First-principles data

At the DFT (r2SCAN) level, KVO2(HPO4) (Pbca) shows a CBM effective mass of 5.60 m_e.
At the r²SCAN+rVV10 level, FrCl (Pm-3m) shows a CBM effective mass of 0.30 m_e.
At the r²SCAN+rVV10 level, C11H10MoNO4Pt (P-1) shows a CBM effective mass of 25.00 m_e.
According to DFT (r2SCAN), CsPdRhF6 (Imma) has a CBM effective mass of 2.50 m_e.
At the r²SCAN+U level, MnO2 (Pbcn) shows a CBM effective mass of 1.10 m_e.
According to DFT (r2SCAN), Y2Ru2O7 (Fd-3m) has a CBM effective mass of 1.30 m_e.
At the r²SCAN+rVV10 level, CH7NO (Pbca) shows a CBM effective mass of 0.87 m_e.
At the r²SCAN+U+rVV10 level, C4H8CoO7 (P-1) shows a CBM effective mass of 4.50 m_e.
According to DFT (r2SCAN), SrHfO3 (R-3) has a CBM effective mass of 0.47 m_e.
According to r²SCAN+rVV10, C13H20BrNO4 (P-1) has a CBM effective mass of 7.40 m_e.
At the r²SCAN+U level, Na2Co2F7 (C2/m) shows a CBM effective mass of 12.00 m_e.
According to DFT (r2SCAN), CaCu2SiSe4 (I-42m) has a CBM effective mass of 0.20 m_e.
According to DFT (r2SCAN), Fr2NiH6 (Fm-3m) has a CBM effective mass of 1.30 m_e.
According to r²SCAN+rVV10, Li3Nd2SmTe6 (C2/m) has a CBM effective mass of 0.38 m_e.
According to r²SCAN+rVV10, Fr2HgPo2 (C2/m) has a CBM effective mass of 0.25 m_e.
At the r²SCAN+U level, Ag2PbMnF8 (P2/m) shows a CBM effective mass of 10.00 m_e.